crystal, system, theory, remark, result
amorphous InGaZnO4 (cooled at 3 K/ps), "O atom (bonded to 1 In, 1 Ga and 1 Zn; 3.06 Å from the defect) at an O vacancy (charge +2; the missing O was bonded to 3 In; nearest metals In at 2.2 Å, In at 2.3 Å, In at 2.4 Å, Zn at 2.8 Å and Ga at 3.4 Å)", LAK on r2SCAN geometries, such values missed their lab check; a learned potential made the glass; includes a lasting rearrangement of the glass, ¹⁷O NMR quadrupolar coupling parameter C_Q 3.64 MHz
amorphous indium gallium zinc oxide with an atomic ratio of In:Ga:Zn = 4:2:3, "O atom (bonded to 1 In, 1 Ga and 1 Zn; 2.75 Å from the defect) at interstitial H (charge -1; as H on metal; nearest metals Zn at 1.6 Å, Zn at 2.0 Å, Ga at 2.5 Å, In at 3.2 Å and In at 3.2 Å)", LAK on r2SCAN geometries, such values missed their lab check; a learned potential made the glass; usually not the lowest form at this charge, ¹⁷O NMR quadrupolar coupling parameter C_Q -2.60 MHz
a-InGaO (In:Ga = 3:1), "O atom (bonded to 3 In at 2.08 to 2.10 Å), defect-free, melt-quenched sample 4", LAK on r2SCAN geometries, such values missed their lab check; a learned potential made the glass, ¹⁷O NMR quadrupolar coupling parameter C_Q 5.84 MHz
amorphous In-Ga-Zn oxide (In:Ga:Zn = 1:3:2), "O atom (bonded to 1 In, 1 Ga and 1 Zn; 2.86 Å from the defect) at interstitial H (charge +1; as a hydroxyl; nearest metals Zn at 2.4 Å, Zn at 2.5 Å, In at 2.6 Å, Ga at 2.6 Å and In at 2.7 Å)", r²SCAN, such values missed their lab check; a learned potential made the glass, ¹⁷O NMR quadrupolar coupling parameter C_Q 5.32 MHz; quadrupole asymmetry parameter η 0.21
amorphous indium gallium zinc oxide with an atomic ratio of In:Ga:Zn = 3:1:1, "O atom (bonded to 1 In and 3 Zn; to 1 In and 2 Zn without the defect; 2.68 Å from the defect) at interstitial H (charge +1; as a hydroxyl; nearest metals Zn at 2.5 Å, In at 2.7 Å, Zn at 2.7 Å, In at 2.8 Å and Zn at 2.8 Å)", r²SCAN, such values missed their lab check; a learned potential made the glass, ¹⁷O NMR quadrupolar coupling parameter C_Q 4.81 MHz; quadrupole asymmetry parameter η 0.20
amorphous Ga-Zn oxide (Ga:Zn = 2:1), "O atom (bonded to 3 Ga at 1.86 to 1.90 Å), defect-free, quenched sample 1", r²SCAN, such values missed their lab check; a learned potential made the glass, ¹⁷O NMR quadrupolar coupling parameter C_Q 4.94 MHz; quadrupole asymmetry parameter η 0.80
a-InZnO (In:Zn = 1:1), "O atom (bonded to 2 In and 2 Zn; 2.70 Å from the defect) (the lower in coupling of 2 such) at an O vacancy holding one H (charge -1; as H on metal; the missing O was bonded to 3 In and 1 Zn; nearest metals In at 1.7 Å, In at 2.3 Å, In at 2.5 Å, In at 2.5 Å and Zn at 3.5 Å)", LAK on r2SCAN geometries, "such values missed their lab check; a learned potential made the glass; it may ionize in a larger cell; metals trap two of the electrons, and in HSE06 such forms are almost never as stable as charge +1", ¹⁷O NMR quadrupolar coupling parameter C_Q -1.92 MHz
amorphous In-Ga oxide (In:Ga = 1:1), "O atom (of a hydroxyl; neighbours Ga at 1.89 Å (which has 4 O), In at 2.30 Å (6 O), In at 2.46 Å (5 O); H at 0.980 Å; 0.98 Å from the defect) at interstitial H (charge -1; as a hydroxyl; nearest metals Ga at 2.4 Å, In at 2.6 Å, In at 2.7 Å, Ga at 2.8 Å and Ga at 2.9 Å)", r²SCAN, "such values missed their lab check; a learned potential made the glass; the structure isn't a minimum in HSE06; metals trap two of the electrons, and in HSE06 such forms are almost never as stable as charge +1; includes a lasting rearrangement of the glass; the sign means little, as η is near 1", ¹⁷O NMR quadrupolar coupling parameter C_Q -5.02 MHz; quadrupole asymmetry parameter η 0.90
amorphous indium gallium zinc oxide with an atomic ratio of In:Ga:Zn = 3:1:2, "O atom (bonded to 3 In and 1 Zn at 2.14 to 2.21 Å), defect-free, melt-quenched sample 1", HSE06 on r2SCAN geometries, such values missed their lab check; a learned potential made the glass, ¹⁷O NMR quadrupolar coupling parameter C_Q 3.69 MHz
a-GaZnO (Ga:Zn = 1:2), "O atom (bonded to 4 Zn at 1.93 to 2.08 Å), defect-free, melt-quenched sample 1", LAK on r2SCAN geometries, "such values missed their lab check; a learned potential made the glass; the sign means little, as η is near 1", ¹⁷O NMR quadrupolar coupling parameter C_Q 1.94 MHz
amorphous indium gallium zinc oxide with an atomic ratio of In:Ga:Zn = 1:3:6, "O atom (bonded to 2 Ga and 1 Zn at 1.84 to 1.92 Å), defect-free, melt-quenched sample 4", r2SCAN with semicore states, "such values missed their lab check; a learned potential made the glass; the sign means little, as η is near 1", ¹⁷O NMR quadrupolar coupling parameter C_Q 4.55 MHz
a-InZnO (In:Zn = 1:2), "O atom (bonded to 1 In and 3 Zn at 1.89 to 2.20 Å), defect-free, melt-quenched sample 2", HSE06 on r2SCAN geometries, such values missed their lab check; a learned potential made the glass, ¹⁷O NMR quadrupolar coupling parameter C_Q -2.34 MHz